[r²SCAN+rVV10] CsYCdTe3 (Cmcm, No. 63): formation energy = -1.3 eV/atom
[r²SCAN] Zr2TcCd (P4/mmm, No. 123): formation energy = -0.3 eV/atom
[r²SCAN] InGeP (Imm2): formation energy = -0.2 eV/atom
[rev-vdW-DF2] MgZn2Cl6 (I2_12_12_1, No. 24): formation energy = -1.5 eV/atom
[r²SCAN] calcium hexaboride (CaB6) (Pm-3m, No. 221): formation energy = -0.5 eV/atom; vs observed: formation enthalpy -28.6 kcal/mol (298 K)
[r²SCAN] LiSn2Sb2Te (R-3m, No. 166): formation energy = -0.3 eV/atom
[r²SCAN] Zr5Tl3Sn (P6_3/mcm, No. 193): formation energy = -0.3 eV/atom
[r²SCAN+rVV10] Sr4SiAs4 (I-42m): formation energy = -1.2 eV/atom
[r²SCAN] silver tantalate (AgTaO3) (P-1, No. 2): formation energy = -2.2 eV/atom
[r²SCAN] Pt3CuB (R3c, No. 161): formation energy = -0.2 eV/atom
[GGA-PBEsol] Ba2Mo3As3 (P-6m2, No. 187): formation energy = -0.7 eV/atom
[r²SCAN] Mg2Ru2BeB (F222): formation energy = -0.1 eV/atom
[r²SCAN+rVV10] HfBF (P-3m1, No. 164): formation energy = -2.1 eV/atom
[r²SCAN] Y2HfN3 (Immm): formation energy = -2.0 eV/atom
[HSE] SbAsO3 (R3m, No. 160): formation energy = -1.2 eV/atom
[r²SCAN] Zn2Se4O9 (P-1): formation energy = -0.9 eV/atom